C54 TiSi2(100) slab, slab thickness = 7.2 Å; DFT-r2SCAN; work function 3.92 eV; vs measured: TiSi2 (Fddd): work function = 3.95 eV
HfZr2N3 [I4/mmm], (001) surface, 6.8 Å film; DFT-PBEsol; work function 2.14 eV
ScAu2In, slab model of the (110) surface, ~7 Å thick, outermost Au replaced by Pd; DFT-PBEsol; work function 4.05 eV
orthorhombic ZrTiN2(010) slab [Pmmn], slab thickness = 8.8 Å; DFT-PBEsol; work function 2.49 eV